First-principles data

- GePO3F [#14]: r²SCAN+rVV10 per-atom electron population of the occupied Ge(4s) states 1.7, occupied Ge 4s band centre relative to the VBM -3.91 eV, per-atom electron population of the occupied Ge(4p) states 1.2, occupied Ge 4p band centre relative to the VBM -3.50 eV, per-atom electron population of the occupied P(3p) states 1.0, occupied P 3p band centre relative to the VBM -6.37 eV
- Nb3S5 [P1]: r²SCAN per-atom electron population of the occupied Nb(4d) states 4.1, per-atom electron population of the occupied S(3p) states 4.4, centre of gravity of the occupied S 3p states with respect to the Fermi energy -4.36 eV
- Hf<sub>5</sub>Mn<sub>4</sub>Al [#123]: r²SCAN per-atom electron population of the occupied Hf(5d) states 3.2, centre of gravity of the occupied Hf 5d states with respect to the Fermi energy -2.16 eV, per-atom electron population of the occupied Mn(3d) states 5.9, centre of gravity of the occupied Mn 3d states with respect to the Fermi energy -1.82 eV, per-atom electron population of the occupied Al(3p) states 2.4, centre of gravity of the occupied Al 3p states with respect to the Fermi energy -2.91 eV
- KTbIn2Cl6 [R3]: r²SCAN+rVV10 per-atom electron population of the occupied Cl(3p) states 5.5, occupied Cl 3p band centre relative to the VBM -2.43 eV
- Y4PdAg [F-43m]: r²SCAN per-atom electron population of the occupied Y(4d) states 2.1, centre of gravity of the occupied Y 4d states with respect to the Fermi energy -1.39 eV, per-atom electron population of the occupied Pd(4d) states 9.2, centre of gravity of the occupied Pd 4d states with respect to the Fermi energy -3.76 eV, per-atom electron population of the occupied Ag(4d) states 9.7, centre of gravity of the occupied Ag 4d states with respect to the Fermi energy -4.92 eV
- La<sub>6</sub>Ir<sub>3</sub>O [#36]: r²SCAN per-atom electron population of the occupied La(5d) states 2.0, centre of gravity of the occupied La 5d states with respect to the Fermi energy -2.28 eV, per-atom electron population of the occupied La(4f) states 0.2, centre of gravity of the occupied La 4f states with respect to the Fermi energy -2.42 eV, per-atom electron population of the occupied Ir(5d) states 8.0, centre of gravity of the occupied Ir 5d states with respect to the Fermi energy -2.61 eV
- Hf<sub>6</sub>AuGa [#200]: r²SCAN per-atom electron population of the occupied Hf(5d) states 3.1, centre of gravity of the occupied Hf 5d states with respect to the Fermi energy -1.52 eV, per-atom electron population of the occupied Au(5d) states 9.4, centre of gravity of the occupied Au 5d states with respect to the Fermi energy -5.32 eV, per-atom electron population of the occupied Ga(4s) states 1.1, centre of gravity of the occupied Ga 4s states with respect to the Fermi energy -6.88 eV
- Ac<sub>2</sub>O<sub>2</sub>Se [#164]: r²SCAN per-atom electron population of the occupied Se(4p) states 4.5, occupied Se 4p band centre relative to the VBM -0.94 eV
- PbSc<sub>2</sub>(SeO<sub>3</sub>)<sub>4</sub> [#1]: r²SCAN per-atom electron population of the occupied Se(4p) states 2.1, occupied Se 4p band centre relative to the VBM -4.85 eV, per-atom electron population of the occupied O(2p) states 4.9, occupied O 2p band centre relative to the VBM -2.70 eV
- Sc8IrZn2 [C2/m]: r²SCAN per-atom electron population of the occupied Sc(3d) states 1.9, centre of gravity of the occupied Sc 3d states with respect to the Fermi energy -1.56 eV, per-atom electron population of the occupied Ir(5d) states 8.1, centre of gravity of the occupied Ir 5d states with respect to the Fermi energy -3.35 eV, per-atom electron population of the occupied Zn(3d) states 9.9, centre of gravity of the occupied Zn 3d states with respect to the Fermi energy -7.42 eV
- ZnC<sub>2</sub>S<sub>2</sub>O<sub>6</sub>F<sub>6</sub> [#148]: r²SCAN+rVV10 per-atom electron population of the occupied O(2p) states 4.9, occupied O 2p band centre relative to the VBM -2.96 eV, per-atom electron population of the occupied F(2p) states 5.2, occupied F 2p band centre relative to the VBM -4.91 eV
- Ba6In2N [Fm-3m]: r²SCAN per-atom electron population of the occupied Ba(5p) states 6.0, centre of gravity of the occupied Ba 5p states with respect to the Fermi energy -14.18 eV, per-atom electron population of the occupied In(5s) states 1.7, centre of gravity of the occupied In 5s states with respect to the Fermi energy -4.67 eV, per-atom electron population of the occupied In(5p) states 3.2, centre of gravity of the occupied In 5p states with respect to the Fermi energy -0.60 eV
- Lu<sub>2</sub>Rh<sub>3</sub>Cd [#164]: r²SCAN per-atom electron population of the occupied Lu(5d) states 2.1, centre of gravity of the occupied Lu 5d states with respect to the Fermi energy -2.69 eV, per-atom electron population of the occupied Lu(4f) states 14, centre of gravity of the occupied Lu 4f states with respect to the Fermi energy -4.17 eV, per-atom electron population of the occupied Rh(4d) states 8.5, centre of gravity of the occupied Rh 4d states with respect to the Fermi energy -2.21 eV
- Ba<sub>2</sub>Pd<sub>6</sub>SnP [#166]: r²SCAN per-atom electron population of the occupied Sn(5p) states 3.1, centre of gravity of the occupied Sn 5p states with respect to the Fermi energy -2.96 eV, per-atom electron population of the occupied P(3p) states 3.8, centre of gravity of the occupied P 3p states with respect to the Fermi energy -4.43 eV
- Cs<sub>3</sub>Y<sub>2</sub>PaS<sub>6</sub> [#12]: r²SCAN+rVV10 per-atom electron population of the occupied Cs(5p) states 5.9, centre of gravity of the occupied Cs 5p states with respect to the Fermi energy -10.65 eV, per-atom electron population of the occupied Y(4d) states 1.8, per-atom electron population of the occupied Pa(6d) states 2.5, per-atom electron population of the occupied Pa(5f) states 1.8, centre of gravity of the occupied Pa 5f states with respect to the Fermi energy -1.84 eV
- BaAgCu2Cl6 [P-1]: r²SCAN+U+rVV10 per-atom electron population of the occupied Ag(4d) states 9.7, centre of gravity of the occupied Ag 4d states with respect to the Fermi energy -2.53 eV, per-atom electron population of the occupied Ba(5p) states 6.0, centre of gravity of the occupied Ba 5p states with respect to the Fermi energy -11.99 eV, per-atom electron population of the occupied Cu(3d) states 9.7, centre of gravity of the occupied Cu 3d states with respect to the Fermi energy -2.19 eV
- ScZr4Te8 [R-3m]: r²SCAN+rVV10 per-atom electron population of the occupied Te(5p) states 4.4, centre of gravity of the occupied Te 5p states with respect to the Fermi energy -3.38 eV
- La<sub>2</sub>Ag<sub>2</sub>In<sub>3</sub> [#12]: r²SCAN per-atom electron population of the occupied La(5d) states 2.2, centre of gravity of the occupied La 5d states with respect to the Fermi energy -1.73 eV, per-atom electron population of the occupied La(4f) states 0.1, centre of gravity of the occupied La 4f states with respect to the Fermi energy -1.37 eV, per-atom electron population of the occupied Ag(4d) states 9.7, centre of gravity of the occupied Ag 4d states with respect to the Fermi energy -5.13 eV
- AgF<sub>3</sub> [#62]: r²SCAN per-atom electron population of the occupied Ag(4d) states 8.8, occupied Ag 4d band centre relative to the VBM -3.59 eV, per-atom electron population of the occupied F(2p) states 5.6, occupied F 2p band centre relative to the VBM -2.70 eV
- CsVO(PO4) [P212121]: r²SCAN+U per-atom electron population of the occupied Cs(5p) states 6.0, occupied Cs 5p band centre relative to the VBM -7.09 eV, per-atom electron population of the occupied V(3d) states 3.1, occupied V 3d band centre relative to the VBM -3.19 eV, per-atom electron population of the occupied P(3p) states 1.0, occupied P 3p band centre relative to the VBM -6.38 eV
- A-site-ordered perovskite LaCu<sub>3</sub>Mn<sub>4</sub>O<sub>12</sub>: r²SCAN+U per-atom electron population of the occupied La(5d) states 1.2, centre of gravity of the occupied La 5d states with respect to the Fermi energy -4.26 eV, per-atom electron population of the occupied La(4f) states 0.2, centre of gravity of the occupied La 4f states with respect to the Fermi energy -3.08 eV, per-atom electron population of the occupied Cu(3d) states 9.2, centre of gravity of the occupied Cu 3d states with respect to the Fermi energy -4.12 eV
- CuFeIO6 [Pc]: r²SCAN per-atom electron population of the occupied O(2p) states 4.9, occupied O 2p band centre relative to the VBM -3.91 eV
- KTcBrCl<sub>6</sub> [#5]: r²SCAN+rVV10 per-atom electron population of the occupied K(3p) states 6.0, occupied K 3p band centre relative to the VBM -12.24 eV, per-atom electron population of the occupied Tc(4d) states 5.1, occupied Tc 4d band centre relative to the VBM -2.84 eV, per-atom electron population of the occupied Br(4p) states 4.9, occupied Br 4p band centre relative to the VBM -1.96 eV
- Li8PbSn2 [R-3m]: r²SCAN per-atom electron population of the occupied Pb(6s) states 1.6, centre of gravity of the occupied Pb 6s states with respect to the Fermi energy -8.43 eV, per-atom electron population of the occupied Pb(6p) states 4.0, centre of gravity of the occupied Pb 6p states with respect to the Fermi energy -1.44 eV, per-atom electron population of the occupied Sn(5s) states 1.5, centre of gravity of the occupied Sn 5s states with respect to the Fermi energy -7.23 eV